Simulation summary

KMnF6 (space group P-1); r2SCAN+U; net magnetic moment 0.25 μB per atom
Ba3MnGe2O8 (space group P-3m1); HSE06; calculated least direct gap 4.44 eV